First-principles data

formula  space group  system  method  remark  result
surface reaction cyclo[CH(SiCl₂)CHCHCHCH]* → cyclo[CH(SiCl)CHCHCHCH]* + Cl* over the Si-terminated (101̄2) plane of TaSi₂  -  -  RPBE//rev-vdW-DF2  not checked against measurements  reaction energy with each species adsorbed separately -0.23 eV
a-InGaZnO₄ (low density, 5.53 g/cc)  -  Ga atom (bonded to 4 O; 3.55 Å from the defect) at an O vacancy holding one H (charge -1; as H on metal; the missing O was bonded to 2 In and 1 Ga; nearest metals Ga at 2.0 Å, In at 2.6 Å, In at 2.9 Å, Ga at 2.9 Å and Zn at 3.3 Å)  r²SCAN  such values missed their lab check; a learned potential made the glass; metals trap two of the electrons, and in HSE06 such forms are almost never as stable as charge +1  ⁷¹Ga C_Q 21.8 MHz; EFG asymmetry parameter η 0.15
gaseous Pt(CH3)2(CO)2  -  10 Pa in N₂ diluent (100 Pa)  unimolecular rate theory on ωB97M(2)//PBE0-D3(BJ)  the same calculation in ωB97M-V missed its lab check on main-group rates  log10 of an upper bound on the total one-step unimolecular decomposition rate in s⁻¹ at 100 °C -2.4; log10 of an upper bound on the total one-step unimolecular decomposition rate in s⁻¹ at 200 °C 1.6; log10 of an upper bound on the total one-step unimolecular decomposition rate in s⁻¹ at 300 °C 3.7; log10 of an upper bound on the total one-step unimolecular decomposition rate in s⁻¹ at 400 °C 4.8; temperature giving an upper bound of 0.01 s⁻¹ on the total first-order rate constant for one-step unimolecular decomposition 105 °C
single Cu adatom on the Co(0001) surface alloy with 25 at.% Ge in the outermost layer  -  -  RPBE  the added element's arrangement is assumed  adatom–Co bond length (shortest) at the lowest-barrier diffusion transition state 2.33 Å; saddle-point height over the outermost atom of the clean surface, lowest-energy hopping path 1.72 Å; Bader charge in the transition state (TS) of the easiest hop 0.04 e; abs(μ_spin) on the adatom (Hirshfeld, easiest-hop saddle) 0.01 Bohr magnetons
gaseous In(SiH3)  -  name: (silyl)indium  r2SCAN-D4//ωB97X-D3(BJ)  not checked against measurements  IP_vert 7.36 eV; AIE 7.08 eV; EA (vertical) 0.80 eV; adiabatic electron affinity 0.88 eV; vertical detachment energy of the anion 0.90 eV
rock salt-type GaN:Er (16.7% of cations)  -  zero stress, one Ga₄₀Er₈N₄₈ special quasirandom structure (SQS)  GGA-PBEsol  the same calculation in r2SCAN+rVV10 missed its lab check  energy relative to the wurtzite phase 598.7 meV per formula unit
gaseous dmbd  -  name: 2,3-dimethyl-1,3-butadiene  binary-encounter-Bethe (BEB) theory on Hartree-Fock orbitals with an ωB97M-V threshold  not checked against measurements  Maxwellian EII rate coefficient at kT_e = 2 eV 4.3e-16 m³/s; Maxwellian EII rate coefficient at kT_e = 3 eV 3.1e-15 m³/s; Maxwellian EII rate coefficient at kT_e = 5 eV 1.9e-14 m³/s; Maxwellian EII rate coefficient at kT_e = 10 eV 9.8e-14 m³/s
dissociation of adsorbed AlH(acac) into adsorbed AlH and adsorbed acetylacetonate on the (111) surface of Ir  -  acac: acetylacetonate  optB88-vdW//rev-vdW-DF2  the same calculation in rev-vdW-DF2 missed its lab check; the barrier may be far too high, as the path may not begin at the reactant's lowest pose; DFT didn't follow the whole path  activation energy (Ea) relative to the adsorbed reactant state 2.06 eV
gaseous SiF2ClBr⁺  -  doublet, cation of: bromochlorodifluorosilane  ωB97X-D3(BJ)  -  angle between two Si–F bonds 114 °
Hf  P63/mmc  Y on Hf's site at the I2 stacking fault on (0001)  PBEsol on r2SCAN geometries  not checked against measurements  E_seg at the site nearest the fault plane, negative for binding 0.041 eV
gaseous Ta(NH2)3  -  name: triamidotantalum  binary-encounter-Bethe (BEB) theory on Hartree-Fock orbitals with an ωB97M-V threshold  not checked against measurements; Hartree-Fock's electronic state may differ from DFT's  Maxwellian EII rate coefficient at kT_e = 2 eV 2.5e-15 m³/s; Maxwellian EII rate coefficient at kT_e = 3 eV 9.6e-15 m³/s; Maxwellian EII rate coefficient at kT_e = 5 eV 3.6e-14 m³/s; Maxwellian EII rate coefficient at kT_e = 10 eV 1.3e-13 m³/s
atomic N adsorbed on α-cristobalite SiO2(101) with 4.9 Si-CH3 per nm²  -  adsorbate surface density 0.61 × 10¹⁸ m⁻²  HSE06-D3//r2SCAN+rVV10  not checked against measurements; at best metastable, as a reacted form is lower in r2SCAN+rVV10  electronic adsorption energy ΔE_ads, exothermic negative -0.06 eV; Ead referenced to 0.5 N₂ 4.85 eV
vanadium disilicide  P6₂22  (112̄0) slab, outer planes as cut: VSi2/V2Si2/Si2/VSi2 at depths of 0.0/1.1/1.2/2.3 Å  RPBE//rev-vdW-DF2  not checked against measurements  surface energy γ 2.01 J/m2
the gas-phase dissociation WOBr3 → WBr3 + O  -  -  ωB97M-V//ωB97X-D3(BJ)  not checked against measurements  ΔE_diss(0 K) 6.90 eV
TaCl₂* dissociation to TaCl* + Cl* over ε-TaN(101̄1) with N termination  -  -  r2SCAN+rVV10//rev-vdW-DF2  the same calculation in rev-vdW-DF2 missed its lab check  activation energy (Ea) relative to the adsorbed reactant state 0.19 eV
clean Si(001)-(2×1) surface, εxx = εyy = −3.0%  -  reaction P (second layer) + Si (top layer) → P (top layer) + Si (second layer) (direct exchange between the top two layers; the two bonded atoms swap places directly, with no adatom or vacancy to help), 2.22 nm² simulation cell  transition-state theory on r2SCAN+rVV10  not checked against measurements  common logarithm of the reaction rate constant over the barrier (s⁻¹) at T = 400 °C 4.1; common logarithm of the reaction rate constant over the barrier (s⁻¹) at T = 600 °C 6.2; common logarithm of the reaction rate constant over the barrier (s⁻¹) at T = 800 °C 7.6; common logarithm of the reaction rate constant over the barrier (s⁻¹) at T = 1000 °C 8.5